| Formula | Symmetry | System | Theory | Remark | Result |
|---|---|---|---|---|---|
| PdTl2F6 | Fm-3m | (110) surface, 12.1-Å-thick slab | HSE03 | - | electron affinity (EA) 4.81 eV |
| CoTeI | C2/m | sheet, 1 layer | r²SCAN+rVV10 | - | average nearest-neighbor distance 2.552 angstrom; thickness d from the bottommost to the topmost atom 3.015 angstrom; a 3.730 angstrom; unit cell dimension b 6.617 angstrom |
| In6AlSb7 | Cm | indium-site lead (site 4 of 6), 1 of 18 replaced | HSE06 | - | calculated E_gap (HOMO-LUMO) 0.000 eV |
| KSnFI2 | P2_1/m | atomically thin sheet, 2-layer | HISS | - | ionization energy 6.28 eV |
| WMoCr | P3m1 | (11-20) surface, 8.6-Å-thick slab | TASK | - | work function Φ 4.40 eV |
| KH2MnPO5 | Pmn2_1 | (100) surface, 8.5-Å-thick slab | r2SCAN | not the ground state | electron affinity (EA) 2.09 eV |
| SrAgVTe3 | P2_1/m | (010) surface, 4.2-Å-thick slab | HSE06 | - | magnetic moment per atom 0.33 Bohr magnetons per atom |
| NaGeP | P6_3mc | - | revTPSS | - | calculated max. energy gap near E_F 0.628 eV; calculated E_gap (HOMO-LUMO) 0.628 eV |